Computed values

Compound & Symmetry & System & Functional & Remark & ΔE_sub [eV] \\
\hline
tetragonal Nb3Ta5C8 & P4/mmm & Pb on the Ta site (site 2 of 2), 1 out of 10 & PET-MAD-S 1.6 (machine-learned potential) & - & 6.96 \\
Hf2Co5B4 & Fmmm & Ru substituting for Co (site 1 of 3), 1 in 15 & PET-OMat-S (machine-learned potential) & - & 0.70 \\
Ca2Ag & I4/mmm & Li substituting for Ag, 1 in 9 & rMS-RPBEl & doubtful: it includes the strain energy of another functional's geometry & 0.62 \\
hexagonal Mn3Ge & P63/mmc & Cu on the Ge site, 1 out of 6 & HSE06 & - & 0.16 \\
orthorhombic BiAuKRb & Ama2 & Sn on the Bi site, 1 out of 8 & PBEsol & - & 0.69 \\
cubic InCuNiHf & F-43m & Ti on the Hf site, 1 out of 8 & r2SCAN & - & 0.30 \\
cubic Cu3Pt & Pm-3m & Pb on the Cu site, 1 out of 24 & PBEsol & - & 0.55 \\
monoclinic Sc6Se2S3 & C2/m & P on the S site (site 2 of 2), 1 out of 9 & PBEsol & - & 0.62 \\
Cu2Ga2S3Te & C2 & Pb substituting for Ga, 1 in 8 & LDA & doubtful: it includes the strain energy of another functional's geometry & 1.63 \\
trigonal Al13Ba7 & P-3m1 & Hg on the Al site (11-fold site), 1 out of 26 & HSE06 & - & -0.13 \\
monoclinic Ga8PAs7 & Cm & Si on the Ga site (site 2 of 8), 1 out of 16 & PET-OMAD-S (machine-learned potential) & - & 0.68 \\
RbIO3 & Pmn21 & F substituting for O (2-fold site), 1 in 24 & SevenNet-0+D3(BJ) (machine-learned potential) & - & -1.35 \\
hexagonal La2O3 & - & Cd on the La site, 1 out of 18 & HSE06 & - & 8.67 \\
tetragonal CuSc3Mg2 & P4/mmm & Ag on the Mg site, 1 out of 8 & r2SCAN & - & -0.28 \\
Hf3S4Te2 & P3m1 & Nb substituting for Hf (site 2 of 3), 1 in 12 & rev-vdW-DF2 & doubtful: it includes the strain energy of another functional's geometry & 2.50 \\
tetragonal IrV & - & Cd on the Ir site, 1 out of 16 & PET-OMat-S (machine-learned potential) & - & 1.78 \\
EuCu3Mn4O12 & Im-3 & Bi substituting for Mn, 1 in 8 & PBEsol & not the ground state & 3.79 \\
ZnIrF6 & R-3 & Sb substituting for Ir, 1 in 4 & r2SCAN & doubtful & -3.98 \\
rhombohedral Mo4V & R-3m & Zr on the vanadium site, 1 out of 7 & r2SCAN & doubtful & 0.59 \\
InGaAlSb3 & P3m1 & Hg substituting for In (site 1 of 2), 1 in 6 & r2SCAN+SOC & doubtful: it includes the strain energy of another functional's geometry & 0.76 \\
triclinic Al2Ga3BAs6 & P1 & Ge on the Al site (site 1 of 2), 1 out of 4 & HSE06 & - & 2.00 \\
rhombohedral AlGa4AsSb4 & R3m & Pb on the Al site, 1 out of 4 & BEEF-vdW & doubtful: it includes the strain energy of another functional's geometry & 1.21 \\
monoclinic Hg2CdS2Se & C2 & Br on the Se site, 1 out of 4 & MACE-MPA-0+D3(BJ) (machine-learned potential) & - & -0.44 \\
anti-Ruddlesden–Popper Bi2Ca4O & - & Se on the Bi site, 1 out of 10 & PBEsol & doubtful & -0.81 \\